DFT results

According to GGA-PBEsol, Eu4Ir (I4_1/amd) has a current-weighted electron mean free path at 300 K of 7.6 nm and a current polarization (j_maj − j_min)/(j_maj + j_min) of -50 %.
At the r²SCAN level, Nb2P4O15 (P2_1) shows a static k value of 7.2.
At the r²SCAN level, β′-Gd2Mo3O12 shows a root mean square displacement (RMSD) of Gd along the crystallographic a axis at 298 K of 0.084 angstrom, a Gd rms displacement from equilibrium along b, ⟨u_b²⟩^(1/2), at 298 K of 0.085 angstrom, an rms displacement of Gd along c at 298 K of 0.085 angstrom, a root mean square displacement (RMSD) of Mo along the crystallographic a axis at 298 K of 0.086 angstrom, a Mo rms displacement from equilibrium along b, ⟨u_b²⟩^(1/2), at 298 K of 0.086 angstrom and an rms displacement of Mo along c at 298 K of 0.084 angstrom.
At the r²SCAN+SOC level, holes in Cu3AsS4 (I-42m) (remark: The undoped crystal's own electrons and holes change the coefficient by 10 μV/K or more up to 10²⁰ per cm³ at 300 K, up to 10²⁰ at 600 K and up to 10²¹ at 900 K, and the second set's often at heavier doping and lower temperature too. Those values hang on the overlap, and on giving electrons and holes the same relaxation time. r2SCAN can close a real gap. HSE06 gives these bands a gap of 0.72 eV) shows a thermoelectric power (TEP) at 600 K with doping of 1e+18 per cubic centimetre of 38 μV/K, a thermoelectric power (TEP) at 600 K with doping of 1e+19 per cubic centimetre of 48 μV/K, a thermoelectric power (TEP) at 600 K with doping of 1e+20 per cubic centimetre of 128 μV/K and a thermoelectric power (TEP) at 600 K with doping of 1e+21 per cubic centimetre of 119 μV/K.
At the HSE06+SOC level, holes in AgGaGeSe4 (I-4) shows a thermoelectric power (TEP) at 300 K with doping of 1e+18 per cubic centimetre of 630 μV/K, a thermoelectric power (TEP) at 300 K with doping of 1e+19 per cubic centimetre of 437 μV/K, a thermoelectric power (TEP) at 300 K with doping of 1e+20 per cubic centimetre of 265 μV/K and a thermoelectric power (TEP) at 300 K with doping of 1e+21 per cubic centimetre of 125 μV/K.
At the HSE level, olivine-type Tm2ZnS4 shows an ion-clamped dielectric constant of 5.23, a refractive index of 2.29, a birefringence δ of 0.015, a reflectivity below the band gap of 0.153 and an electronic polarizability volume of 22.5 Å³ per formula unit.
At the HSE level, NiFeGaO4 (P4_122) shows an ion-clamped dielectric constant of 4.47, a refractive index of 2.11, a birefringence δ of 0.009, a reflectivity below the band gap of 0.128 and an electronic polarizability volume of 9.24 Å³ per formula unit.
At the r²SCAN+U level, ZnCr2O4 (Fd-3m) (at 300 K) shows an ω at 50% κph accumulation (100 nm grains) of 123 cm-1 and an ω at 90% κph accumulation (100 nm grains) of 274 cm-1.